Calculations on a neutral missing B atom (v_B) (site 1 of 3) in omega-tungsten diboride (48-atom cell, B-rich) with revTPSS (remark: doubtful: it includes the strain energy of another functional's geometry) yield a defect formation energy of 2.8 eV. Calculations on SiGeC14 (Imm2) with PET-OMat-S (machine-learned potential) yield a volume of 7 Å³ per atom. Calculations on the (010) surface of Ru2PtNi (Cm) (6.6 Å film) with r²SCAN yield a work function of 4.7 eV. Calculations on a (001) film of SrH2 (about 14 Å thick, with Br for the outermost H) with r2SCAN+D4 yield an ionization potential of 6.2 eV. With GGA-PBEsol, we obtain for ordered Ga0.875Al0.125Sb0.375As0.625 (Pm, #6) a mean distance from Sb to its 4 nearest neighbours of 2.611 Å. With GGA-PBEsol, we obtain for a neutral C interstitial (C_i) in BaPtP (P213, #198) (24-atom cell, from the pure elements) (remark: doubtful: it includes the strain energy of another functional's geometry) a defect formation energy of 2.6 eV. With GGA-PBEsol, we obtain for the (10-10) surface of Sc2GaN3 (P-3m1, #164) (8.1 Å film) an electron affinity of 3.4 eV. With GGA-PBE, we obtain for Ti4Al2CN (P-3m1) a lattice constant a of 3.034 Å, a lattice constant c of 13.67 Å, a density of 4.138 g/cm³, a mean distance to the nearest neighbour of 2.285 Å and a shortest distance between two atoms of 2.092 Å. Experimentally, Ti2AlC0.5N0.5 (alloy, hexagonal, P63/mmc) has a density of 4.2 g/cm³ (polycrystal, experimental density). Calculations on the (010) surface of Ge2Sb2Te5 (GST-225) (Cm, #8) (6.0 Å film) with LAK yield an electron affinity of 3.8 eV. Calculations on CrSiTe3 (chromium silicon telluride) (R-3, #148) with PBE+D3(BJ) yield an energy of formation of -0.2 eV per atom. With GGA-PBE, we obtain for Ca4Zr4S7O5 (P1, #1) a volume of 20 Å³ per atom. Calculations on a neutral missing O atom (v_O) in rutile iridium dioxide (24-atom cell, O-rich) with r²SCAN yield a defect formation energy of 3.7 eV. With r²SCAN, we obtain for ordered In0.5Al0.25Ga0.25P0.5As0.5 (Fmm2, #42) a lattice constant a of 8.133 Å, a lattice constant b of 8.189 Å and a lattice constant c of 11.62 Å. Calculations on a substitutional Cl impurity at the Se site (Cl_Se) (site 3 of 3) in HfSnS2Se2 (Cm, #8) (25% Cl) with GGA-PBEsol yield a lattice constant a of 13.12 Å, a lattice constant b of 7.387 Å, a lattice constant c of 7.328 Å, a mean distance from the doped site to its 3 nearest neighbours of 2.744 Å and a change in volume per atom of 1.930 %. Calculations on the (001) surface of rock-salt lead(II) selenide (Fm-3m, #225) (9.3 Å film) with DFT-LDA yield a surface energy of 0.4 J/m². With DFT-LDA, we obtain for CaMgCo4S8 (F-43m, #216) an energy of formation of -0.9 eV per atom.